## ScInO3 (scandium indium oxide) (space group R3c), keeping the InGaO3 lattice
GGA-PBE results
computed smallest valence-to-conduction band gap at the same k-point: 3.206 eV

## AgCuIn4 intermetallic (space group I422), uniaxially strained by +3% along [001]
r2SCAN meta-GGA results
N(E) within ~0.2 eV of EF: 0.380 states/eV per atom
E(ε) − E(0): 1.851 meV per atom
uniaxial stress σ (positive in tension): 0.641 GPa

## ScBi2RuO6 (space group R3)
SevenNet-0 (machine-learned potential) results
Hill shear modulus: 35.45 GPa
aggregate Young's modulus Y (VRH): 93.82 GPa
single-crystal elastic constant C11: 155.7 GPa
single-crystal elastic constant C12: 91.92 GPa
single-crystal elastic constant C13: 61.24 GPa
single-crystal elastic constant C33: 96.88 GPa

## ordered In0.5Al0.5P (space group P3m1)
r2SCAN meta-GGA results
mean atomic volume: 23.0 Å³ per atom

## HfTi6N7 (hafnium titanium nitride) (space group I4/mmm), ε_biax = -1% in the (001) plane
PET-OMat-S (machine-learned potential) results
mean atomic volume: 9.8 Å³ per atom

## ordered Mg0.8Zn0.2O (space group I4/m), ε_biax = +1% in the (001) plane
GGA-PBEsol results
εzz (z normal to the (001) plane): -0.704 %

## Li2PbGeTe4 (space group I-4)
GGA-PBEsol results
mean atomic volume: 34.0 Å³ per atom

## SrSnHf2O6 (strontium tin hafnium oxide) (space group P4/mmm)
SevenNet-l3i5 (machine-learned potential) results
bulk modulus: 164 GPa

## spinel CdIn2O4 (space group Fd-3m), on the lattice of ZnIn2O4
PET-MAD-S 1.6 (machine-learned potential) results
Hill shear modulus: 28.34 GPa
aggregate Young's modulus Y (VRH): 81.50 GPa
single-crystal elastic constant C11: 232.8 GPa
single-crystal elastic constant C12: 212.7 GPa
single-crystal elastic constant C44: 54.84 GPa
VRH Poisson's ratio: 0.438

## VSSe (space group P-6m2), spins ferromagnetic
vdW-DF-cx results
E_form: -0.88 eV per atom

## ordered Ge1.5Si1.5N4 (space group R-3m), +1.5% biaxial strain in (0001), no Poisson relaxation
HSE06@PBE results
computed energy gap: 2.73 eV

## PtAg intermetallic (space group P63/mmc)
DFT-LDA results
mean atomic volume: 15.3 Å³ per atom

## PdRbCsBr5F (space group Imm2)
GGA-PBEsol results
remark: doubtful
directionally averaged hole effective mass (harmonic mean): 1.017 mₑ

## ordered ScIn0.5Ga0.5O3 (space group R3), shear strain of +4.5% between the [0001] and [11-20] directions
optB86b-vdW results
computed energy gap: 3.80 eV

## Ta3Si5C8 (space group P-4)
r2SCAN meta-GGA results
theoretical density: 6.866 g/cm3
avg. NN distance rNN: 1.931 angstrom
a-axis lattice constant: 4.585 angstrom
cell length c: 8.967 angstrom
mean bond length between the Ta site and its 4 nearest neighbours: 2.083 angstrom

## ordered SnS0.5Te0.25Se0.25 (space group Pm)
HSE06 hybrid DFT results
computed energy gap: 0.88 eV

## IrCoSi (iridium cobalt silicide) (space group Pm)
r2SCAN+rVV10 results
computed energy gap: 0.00 eV

## HfZn2SiO6 (space group R3)
r2SCAN meta-GGA results
remark: doubtful: it includes the strain energy of another functional's geometry
E_form: -2.61 eV per atom

## α-quartz SiO2 (space group P3221)
PET-MAD-S 1.6+D3(BJ) (machine-learned potential) results
E − E(P1): -69.55 meV per atom

## ordered CuIn0.5Ga0.5O2 (space group P-3m1)
MACE-MPA-0 (machine-learned potential) results
bulk modulus: 129 GPa

## chalcopyrite CuGaSe2 (space group I-42d), -0.8% biaxial strain in the (001) plane
GGA-PBEsol results
a-axis lattice constant: 5.545 angstrom
cell length c: 11.23 angstrom
theoretical density: 5.604 g/cm3
avg. NN distance rNN: 2.397 angstrom
shortest Se–neighbor distance in the first coordination shell: 2.382 angstrom
d_max from Se to its first coordination shell: 2.441 angstrom
lab value: unstrained CuGaSe2 (I-42d): a = 5.61 Å (298 K); unstrained CuGaSe2 (chalcopyrite, I-42d): density 5.57 g/cm³ (X-ray density, X-ray diffraction)

## ordered Hf0.5Zr0.5O2 (space group P-4m2), ε_biax = -3% in the (100) plane
GGA-PBEsol results
ε(0): 65.6
lab value: Hf0.5Zr0.5O2 (alloy): static permittivity 61 (10 nm film, 1 kHz, zero bias, oxygen-deficient (0.1 s ozone dose), mixed orthorhombic/tetragonal, small-signal capacitance)

## Zr4CSb4 (space group I4/mmm)
PET-OMAD-S (machine-learned potential) results
single-crystal elastic constant C11: 88.03 GPa
single-crystal elastic constant C12: 43.93 GPa
single-crystal elastic constant C13: 58.61 GPa
single-crystal elastic constant C33: 125.0 GPa
single-crystal elastic constant C44: -3.01 GPa

## InGaAlP3 (indium gallium aluminum phosphide) (space group P3m1), shear strain of +1.2% between the [1-100] and [0001] directions
HSE06@PBE results
computed smallest valence-to-conduction band gap at the same k-point: 1.743 eV